tetragonal MgHgSn2P4 in #82, mobile electrons
functional: r²SCAN + SOC
peak relaxation-time-normalized power factor at room temperature: 3.8 ×10¹⁰ W/(m K² s)
peak relaxation-time-normalized power factor at 600 K: 14 ×10¹⁰ W/(m K² s)
peak relaxation-time-normalized power factor at 900 K: 30 ×10¹⁰ W/(m K² s)

monoclinic AuGeP in #5
functional: HSE06 + SOC
Seebeck coefficient along the most conductive principal axis at room temperature without doping: 284 μV K⁻¹
Seebeck coefficient along the most conductive principal axis at 600 K without doping: 143 μV K⁻¹
Seebeck coefficient along the most conductive principal axis at 900 K without doping: 93 μV K⁻¹
intrinsic thermopower along the second most conductive direction at room temperature: -790 μV K⁻¹
intrinsic thermopower along the second most conductive direction at 600 K: -406 μV K⁻¹
intrinsic thermopower along the second most conductive direction at 900 K: -265 μV K⁻¹

orthorhombic BaMn2O3 in #71
functional: r²SCAN+U
remark: without LO-TO splitting
highest Γ-point phonon frequency: 513 cm^-1

Ni2In-type barium hydride, mobile electrons
functional: HSE06 + SOC
peak relaxation-time-normalized power factor at room temperature: 11 ×10¹⁰ W/(m K² s)
peak relaxation-time-normalized power factor at 600 K: 31 ×10¹⁰ W/(m K² s)
peak relaxation-time-normalized power factor at 900 K: 55 ×10¹⁰ W/(m K² s)

NdSF in P4/nmm
functional: r2SCAN meta-GGA
remark: 4f levels left out
convex hull distance ΔE_hull: 0.0 meV/atom
crystal density: 6.01 g/cm³
observed: density 6.23 g/cm³ (tetragonal PbFCl type, X-ray density)

orthorhombic SiTe (silicon monotelluride) in #36
functional: r²SCAN+rVV10
highest lattice vibrational frequency: 510 cm^-1
ωLO,max at Γ: 510 cm^-1
phonon band centre: 208 cm^-1
equivalent Debye temperature for the first phonon frequency moment: 399 K
widest gap in the phonon density of states: 37 cm^-1
zero-point energy: 38.7 meV/atom

hexagonal PrBr3 (praseodymium bromide) in #176, mobile electrons
functional: HSE06 hybrid DFT
Seebeck coefficient at room temperature and a carrier concentration of 1e+18 cm⁻³: -504 μV K⁻¹
Seebeck coefficient at room temperature and a carrier concentration of 1e+19 cm⁻³: -308 μV K⁻¹
Seebeck coefficient at room temperature and a carrier concentration of 1e+20 cm⁻³: -134 μV K⁻¹
Seebeck coefficient at room temperature and a carrier concentration of 1e+21 cm⁻³: -67 μV K⁻¹

rhombohedral Sr3Sc4O9 in #146, free holes
functional: HSE06 + SOC
remark: The holes are so heavy that they may hop rather than move in bands, which the calculation assumes
Seebeck coefficient at 600 K and a carrier concentration of 1e+18 cm⁻³: 840 μV K⁻¹
Seebeck coefficient at 600 K and a carrier concentration of 1e+19 cm⁻³: 642 μV K⁻¹
Seebeck coefficient at 600 K and a carrier concentration of 1e+20 cm⁻³: 444 μV K⁻¹
Seebeck coefficient at 600 K and a carrier concentration of 1e+21 cm⁻³: 248 μV K⁻¹